Calculated properties

Cu2Sb-type MnAlGe in P4/nmm, (100) surface, 3.9 Å film
functional: PBEsol
density of electronic states g(E) within roughly 0.2 eV on either side of the Fermi level: 0.832 states/eV per atom
spin polarization ratio near the Fermi energy: -43.57 %
maximum spin magnetic moment on a single atom: 2.853 μB

beta-PbLi (110) surface in Pm-3m, t_film = 12.4 Å
functional: PBE
remark: doubtful: the k-mesh, or the interpolation on it, may be too coarse
density of electronic states g(E) within roughly 0.2 eV on either side of the Fermi level: 0.279 states/eV per atom